VTe3 (Cmcm); PBEsol+DMFT; largest lasting moment of a d shell in the paramagnet: 0.298 μB; largest instantaneous moment of a d shell: 1.946 μB; mass enhancement of the quasiparticles: 1.215
FeNbBC (P4/nmm, no. 129); PBEsol+DMFT; largest lasting moment of a d shell in the paramagnet: 0.884 μB; largest instantaneous moment of a d shell: 1.900 μB; mass enhancement of the quasiparticles: 2.049
half-Heusler PtTiGe (F-43m, no. 216), uniaxial strain ∥ [110]: +0.75%; PBEsol+DMFT; largest lasting moment of a d shell in the paramagnet: 0.042 μB; largest instantaneous moment of a d shell: 1.573 μB
IrRuMoO6 (P3m1, no. 156); PBEsol+DMFT; largest lasting moment of a d shell in the paramagnet: 1.825 μB; largest instantaneous moment of a d shell: 2.166 μB
Ga2ZnIr2Co2Fe (P-4m2, no. 115); PBEsol+DMFT; largest lasting moment of a d shell in the paramagnet: 2.712 μB; largest instantaneous moment of a d shell: 2.891 μB
LiZr2Mo (P4/mmm); PBEsol+DMFT; largest lasting moment of a d shell in the paramagnet: 0.128 μB; largest instantaneous moment of a d shell: 1.726 μB; mass enhancement of the quasiparticles: 1.041
TaVCo3Cu (R3m); PBEsol+DMFT; largest lasting moment of a d shell in the paramagnet: 0.781 μB; largest instantaneous moment of a d shell: 2.096 μB; mass enhancement of the quasiparticles: 1.560
Cu2PdTe6 (P-31m, no. 162), biaxial ε_∥ = +0.5%, (0001) plane; PBEsol+DMFT; largest lasting moment of a d shell in the paramagnet: 0.013 μB; largest instantaneous moment of a d shell: 0.811 μB; mass enhancement of the quasiparticles: 1.005
AlPtMn6 (Pm-3, no. 200); PBEsol+DMFT; largest lasting moment of a d shell in the paramagnet: 3.489 μB; largest instantaneous moment of a d shell: 3.657 μB
Hf2Ru2C3 (C2/m, no. 12), uniaxial strain ∥ [001]: +2.25%; PBEsol+DMFT; largest lasting moment of a d shell in the paramagnet: 0.109 μB; largest instantaneous moment of a d shell: 1.554 μB; mass enhancement of the quasiparticles: 1.087
CoLiNaS2 (Cm, no. 8); PBEsol+DMFT; largest lasting moment of a d shell in the paramagnet: 2.797 μB; largest instantaneous moment of a d shell: 2.838 μB
Ni5In2Pb (I4/mmm); PBEsol+DMFT; largest lasting moment of a d shell in the paramagnet: 0.331 μB; largest instantaneous moment of a d shell: 1.031 μB; mass enhancement of the quasiparticles: 1.616
Mn4P3 (C2/m); PBEsol+DMFT; largest lasting moment of a d shell in the paramagnet: 2.377 μB; largest instantaneous moment of a d shell: 2.876 μB
FeC6Ge2N6 (P-3, no. 147); PBEsol+DMFT; largest lasting moment of a d shell in the paramagnet: 0.000 μB; largest instantaneous moment of a d shell: 1.434 μB
PtNi (Pmma, no. 51); PBEsol+DMFT; largest lasting moment of a d shell in the paramagnet: 0.376 μB; largest instantaneous moment of a d shell: 1.070 μB; mass enhancement of the quasiparticles: 1.696
LiSmPd2P2 (P-3m1), -1.2% uniaxial strain along [1-100]; PBEsol+DMFT; largest lasting moment of a d shell in the paramagnet: 0.021 μB; largest instantaneous moment of a d shell: 0.761 μB; mass enhancement of the quasiparticles: 1.018
RuI3 (C2/m, no. 12); PBEsol+DMFT; largest lasting moment of a d shell in the paramagnet: 0.636 μB; largest instantaneous moment of a d shell: 1.478 μB; mass enhancement of the quasiparticles: 1.720
AlFe2Re (F-43m, no. 216), at the lattice parameters of MnFe2Al; PBEsol+DMFT; largest lasting moment of a d shell in the paramagnet: 2.000 μB; largest instantaneous moment of a d shell: 2.409 μB
CuAgNiCo (Pmm2, no. 25); PBEsol+DMFT; largest lasting moment of a d shell in the paramagnet: 1.373 μB; largest instantaneous moment of a d shell: 1.757 μB; mass enhancement of the quasiparticles: 4.154
Cu3Ni4Co (P2/m, no. 10), biaxial ε_∥ = +2%, (001) plane; PBEsol+DMFT; largest lasting moment of a d shell in the paramagnet: 1.235 μB; largest instantaneous moment of a d shell: 1.706 μB; mass enhancement of the quasiparticles: 2.628
GaCoY3S7 (P6_3, no. 173); PBEsol+DMFT; largest lasting moment of a d shell in the paramagnet: 0.851 μB; largest instantaneous moment of a d shell: 1.493 μB; mass enhancement of the quasiparticles: 2.088
Co4ZnSi3 (R3), -1.6% biaxial strain in the (0001) plane; PBEsol+DMFT; largest lasting moment of a d shell in the paramagnet: 0.234 μB; largest instantaneous moment of a d shell: 1.333 μB; mass enhancement of the quasiparticles: 1.420
ScCu2O4 (I41/a), on the lattice of GdCu2O4; PBEsol+DMFT; largest lasting moment of a d shell in the paramagnet: 0.339 μB; largest instantaneous moment of a d shell: 0.865 μB; mass enhancement of the quasiparticles: 2.117
V3CoP4 (Pm, no. 6); PBEsol+DMFT; largest lasting moment of a d shell in the paramagnet: 0.364 μB; largest instantaneous moment of a d shell: 1.868 μB; mass enhancement of the quasiparticles: 1.363